Simulation summary

[PET-OMAD-S (machine-learned potential)] tetragonal Pb4GeS5 in I4, #79, under biaxial strain of -2.4% in the (001) plane: volume per atom = 24 Å^3/atom
[SevenNet-0 (machine-learned potential)] monoclinic HfAsO4F in C2/m, #12: B_0 = 111 GPa
[HSE06+D3] trigonal In4Ga2Te3Se3 in P3m1, #156, under biaxial strain of -2.4% in the (0001) plane: computed VBM–CBM gap = 1.4 eV
[r²SCAN+rVV10] rhombohedral InBi2Se4 in R-3m, #166: B_0 = 37 GPa
[r²SCAN+rVV10] monoclinic Ti2SnSe6 in C2/m, #12: crystallographic density D_x = 5.215 g/cm3, average nearest-neighbor distance = 2.562 Å, a = 16.43 Å, b = 3.658 Å, unit-cell edge length c = 7.559 Å, conventional unit cell angle β = 105.3 °
[RPA@r²SCAN] CO2 in P42/mnm, started as P42/mnm: E_f = -1.4 eV atom⁻¹
[DFT (r2SCAN)] orthorhombic Cd6MgZnS6Se2 in Fmm2, #42, +3.6% biaxial strain parallel to (010), zero out-of-plane strain: average nearest-neighbor distance = 2.553 Å, min. Zn–1NN distance = 2.412 Å, first-shell Zn bond distance (max.) = 2.444 Å
[rev-vdW-DF2] monoclinic Ti2SnPtSe8 in P2/m, #10: volume per atom = 23 Å^3/atom